First-principles data

We ran DFT (r2SCAN) on tetragonal TiNbO4 [I4_1/a, no. 88] and found that its cell parameter a is 4.929 Å, its lattice constant c is 10.12 Å, its density ρ is 5.530 g/cm^3, its mean nearest-neighbor separation is 1.912 Å and its smallest separation between any niobium atom and another atom is 2.122 Å.

When TeMoO6 [P4/mbm] (at 20 GPa) is calculated with DFT (r2SCAN), the cell parameter a is 5.005 Å, the lattice constant c is 7.378 Å, the density ρ is 5.742 g/cm^3, the mean nearest-neighbor separation is 1.852 Å, the shortest center-to-vertex distance in the Te coordination polyhedron is 1.844 Å and the first-shell Te bond distance (max.) is 1.856 Å.

When monoclinic B4N3P [Cm, no. 8] is calculated with DFT (r2SCAN), the cell parameter a is 10.23 Å, the b-axis lattice constant is 2.714 Å, the lattice constant c is 4.762 Å, the density ρ is 3.290 g/cm^3, the mean nearest-neighbor separation is 1.630 Å and the β angle of the conventional unit cell is 117.5 deg.

When orthorhombic HoV2Fe10 [Immm, no. 71] is calculated with DFT (PBE), the cell parameter a is 4.674 Å, the b-axis lattice constant is 8.406 Å and the lattice constant c is 8.485 Å.